Calculated properties

reaction [Pt(NH2OH)(H2O)3]²⁺ + NH2OH ⇌ [Pt(NH2OH)2(H2O)2]²⁺ + H2O in aqueous solution, ligand, in any protonation state: hydroxylamine by ωB97M-V/SMD//B3LYP-D4 with 12 explicit outer waters plus a DLPNO-CCSD(T) correction found without them (remark: the same calculation in ωB97M-V/SMD missed its lab check; the method's mean absolute error on like measurements is 2.3 log units) → log10 of the stability constant at 25 °C 10.3
aqueous-phase ligand exchange [Ba(H2O)9]²⁺ + C2H3O2⁻ → [Ba(C2H3O2)(H2O)8]⁺ + H2O, ligand, in any protonation state: acetate by ωB97M-V/C-PCM//B3LYP-D4 with no outer waters (remark: the same calculation in ωB97M-V/SMD missed its lab check) → log10 of the stability constant at 25 °C 5.8
aqueous complexation reaction [Ce(H2O)8]³⁺ + H2PO2⁻ = [Ce(H2PO2)(H2O)7]²⁺ + H2O, ligand, in any protonation state: hypophosphite by LC-ωPBE-D3(BJ)/SMD//B3LYP-D4 with no outer waters (remark: the same calculation in ωB97M-V/SMD missed its lab check; the method's mean absolute error on like measurements is 10.4 log units) → log10 of the stability constant at 25 °C 7.2
aqueous ligand exchange [Ti(H2O)6]³⁺ + C2O4²⁻ → [Ti(C2O4)(H2O)4]⁺ + 2 H2O, ligand, in any protonation state: oxalate by PBE0-D3(BJ)/SMD//B3LYP-D4 with no outer waters (remark: the same calculation in ωB97M-V/SMD missed its lab check; the method's mean absolute error on like measurements is 10.0 log units) → log10 of the stability constant at 25 °C 24.3
the aqueous equilibrium [Bi(NH3)3(H2O)5]³⁺ + NH3 ⇌ [Bi(NH3)4(H2O)4]³⁺ + H2O by ωB97M-V/C-PCM//B3LYP-D4 with no outer waters (remark: the same calculation in ωB97M-V/SMD missed its lab check) → log10 of the stability constant at 25 °C 4.7
the aqueous equilibrium [Cu(C2H8N2)2(H2O)]²⁺ + C2H8N2 ⇌ [Cu(C2H8N2)3]²⁺ + H2O, ligand, in any protonation state: ethylenediamine by PBE0-D3(BJ)/SMD//B3LYP-D4 with 12 explicit outer waters (remark: the same calculation in ωB97M-V/SMD missed its lab check; the method's mean absolute error on like measurements is 3.3 log units; a structure keeps a stray imaginary mode) → log10 of the stability constant at 25 °C -0.4
the aqueous equilibrium [Ce(H2O)9]⁴⁺ + NO3⁻ ⇌ [Ce(NO3)(H2O)8]³⁺ + H2O, ligand, in any protonation state: nitrate by ωB97M-V/SMD//B3LYP-D4 with 12 explicit outer waters (remark: this method missed its lab check; the method's mean absolute error on like measurements is 2.5 log units) → log10 of the stability constant at 25 °C -0.6, standard reaction Gibbs energy at 25 °C 3.4 kJ mol⁻¹
aqueous complexation reaction [Ce(H3SiO4)(H2O)7]³⁺ + H3SiO4⁻ = [Ce(H3SiO4)2(H2O)6]²⁺ + H2O, ligand, in any protonation state: silicate by r²SCAN-D4/SMD//B3LYP-D4 with 12 explicit outer waters (remark: the same calculation in ωB97M-V/SMD missed its lab check; the method's mean absolute error on like measurements is 2.9 log units) → log10 of the stability constant at 25 °C 8.3
the aqueous equilibrium [In(C3H4N2)2(H2O)4]³⁺ + C3H4N2 ⇌ [In(C3H4N2)3(H2O)3]³⁺ + H2O, ligand, in any protonation state: imidazole by r²SCAN-D4/SMD//B3LYP-D4 with 12 explicit outer waters (remark: the same calculation in ωB97M-V/SMD missed its lab check; the method's mean absolute error on like measurements is 2.9 log units) → log10 of the stability constant at 25 °C 1.9
ligand-exchange equilibrium [Rh(H2O)6]³⁺ + C2H4NO2⁻ ⇄ [Rh(C2H4NO2)(H2O)4]²⁺ + 2 H2O in aqueous medium, ligand, in any protonation state: glycinate by ωB97M-V/C-PCM//B3LYP-D4 with no outer waters (remark: the same calculation in ωB97M-V/SMD missed its lab check) → log10 of the stability constant at 25 °C 41.7
reaction [Ag(C2H2N3)(H2O)] + C2H2N3⁻ ⇌ [Ag(C2H2N3)2]⁻ + H2O in aqueous solution, ligand, in any protonation state: 1,2,4-triazole by ωB97M-V/C-PCM//B3LYP-D4 with no outer waters (remark: the same calculation in ωB97M-V/SMD missed its lab check) → log10 of the stability constant at 25 °C 11.0
aqueous complexation reaction [Rh(H2O)6]³⁺ + NO3⁻ = [Rh(NO3)(H2O)5]²⁺ + H2O, ligand, in any protonation state: nitrate by PBE0-D3(BJ)/SMD//B3LYP-D4 with no outer waters (remark: the same calculation in ωB97M-V/SMD missed its lab check; the method's mean absolute error on like measurements is 10.0 log units) → log10 of the stability constant at 25 °C 6.8
aqueous equilibrium [Hg(CH3N5)(OH)(H2O)2]⁺ + CH2N5⁻ ⇌ [Hg(CH2N5)2(H2O)3], ligand, in any protonation state: 5-aminotetrazolate by PBE0-D3(BJ)/SMD//B3LYP-D4 with 12 explicit outer waters (remark: the same calculation in ωB97M-V/SMD missed its lab check; the method's mean absolute error on like measurements is 3.3 log units) → log10 of the stability constant at 25 °C 8.7
aqueous-phase ligand exchange equilibrium [Au(C2H3N3)(H2O)3]³⁺ + C2H3N3 ⇄ [Au(C2H3N3)2(H2O)2]³⁺ + H2O, ligand, in any protonation state: 1,2,4-triazole by DLPNO-CCSD(T)/CBS//B3LYP-D4 plus ωB97M-V/SMD solvation with no outer waters (remark: the same calculation in ωB97M-V/SMD missed its lab check; the method's mean absolute error on like measurements is 9.5 log units) → log10 of the stability constant at 25 °C 14.2
aqueous complexation reaction [Fe(H2O)6]³⁺ + C5H10NO2S⁻ = [Fe(C5H11NO2S)(OH)(H2O)4]²⁺ + H2O, ligand, in any protonation state: L-methioninate by r²SCAN-D4/SMD//B3LYP-D4 with no outer waters (remark: the same calculation in ωB97M-V/SMD missed its lab check; the method's mean absolute error on like measurements is 10.1 log units) → log10 of the stability constant at 25 °C 26.0
formation of [PtI(H2O)3]⁺ from [Pt(H2O)4]²⁺ and I⁻ in water with loss of H2O by LC-ωPBE-D3(BJ)/SMD//B3LYP-D4 with no outer waters (remark: the same calculation in ωB97M-V/SMD missed its lab check; the method's mean absolute error on like measurements is 10.4 log units) → log10 of the stability constant at 25 °C 15.0
ligand-exchange equilibrium [Sn(NH2OH)(H2O)4]²⁺ + NH2OH ⇌ [Sn(NH2OH)2(H2O)2]²⁺ + 2 H2O in water, ligand, in any protonation state: hydroxylamine by ωB97M-V/SMD//B3LYP-D4 with 12 explicit outer waters (remark: this method missed its lab check; the method's mean absolute error on like measurements is 2.5 log units) → log10 of the stability constant at 25 °C 4.8, standard reaction Gibbs energy at 25 °C -27.1 kJ mol⁻¹
ligand-exchange equilibrium [Sn(C2H9N2)(OH)(H2O)2]²⁺ + C2H8N2 ⇌ [Sn(C2H8N2)(C2H9N2)(OH)]²⁺ + 2 H2O in water, ligand, in any protonation state: ethylenediamine by ωB97M-V/SMD//B3LYP-D4 with 12 explicit outer waters (remark: this method missed its lab check; the method's mean absolute error on like measurements is 2.5 log units; a structure keeps a stray imaginary mode) → log10 of the stability constant at 25 °C 6.2, standard reaction Gibbs energy at 25 °C -35.6 kJ mol⁻¹
the aqueous equilibrium [Sn(C2O4)(H2O)2] + C2O4²⁻ ⇌ [Sn(C2O4)2]²⁻ + 2 H2O, ligand, in any protonation state: oxalate by r²SCAN-D4/SMD//B3LYP-D4 with no outer waters (remark: the same calculation in ωB97M-V/SMD missed its lab check; the method's mean absolute error on like measurements is 10.1 log units) → log10 of the stability constant at 25 °C 13.0
formation of [Pd(C3H2O4)2]²⁻ from [Pd(C3H2O4)(H2O)2] and C3H2O4²⁻ with release of 2 H2O in aqueous solution, ligand, in any protonation state: malonate by LC-ωPBE-D3(BJ)/SMD//B3LYP-D4 with no outer waters (remark: the same calculation in ωB97M-V/SMD missed its lab check; the method's mean absolute error on like measurements is 10.4 log units) → log10 of the stability constant at 25 °C 16.2
aqueous ligand exchange [Fe(H2O)6]³⁺ + C4H2O4²⁻ → [Fe(C4H2O4)(H2O)4]⁺ + 2 H2O, ligand, in any protonation state: maleate by ωB97M-V/SMD//B3LYP-D4 with 12 explicit outer waters (remark: this method missed its lab check; the method's mean absolute error on like measurements is 2.5 log units) → log10 of the stability constant at 25 °C 7.9, standard reaction Gibbs energy at 25 °C -45.1 kJ mol⁻¹
aqueous reaction [Au(HSO4)(OH)(H2O)2]+ + SO42- ⇄ [Au(SO4)2(H2O)2]- + H2O, ligand, in any protonation state: sulfate by ωB97M-V/SMD//B3LYP-D4 with no outer waters (remark: this method missed its lab check; the method's mean absolute error on like measurements is 9.3 log units) → log10 of the stability constant at 25 °C 17.9, standard reaction Gibbs energy at 25 °C -102.2 kJ mol⁻¹
[Fe(NO3)(H2O)5]⁺(aq) + NO3⁻(aq) ⇌ [Fe(NO3)2(H2O)3](aq) + 2 H2O, ligand, in any protonation state: nitrate by PBE0-D3(BJ)/SMD//B3LYP-D4 with no outer waters (remark: the same calculation in ωB97M-V/SMD missed its lab check; the method's mean absolute error on like measurements is 10.0 log units) → log10 of the stability constant at 25 °C 2.1
aqueous ligand exchange [Mo(H2O)6]³⁺ + C3H2O4²⁻ → [Mo(C3H2O4)(H2O)4]⁺ + 2 H2O, ligand, in any protonation state: malonate by r²SCAN-D4/SMD//B3LYP-D4 with no outer waters (remark: the same calculation in ωB97M-V/SMD missed its lab check; the method's mean absolute error on like measurements is 10.1 log units) → log10 of the stability constant at 25 °C 25.4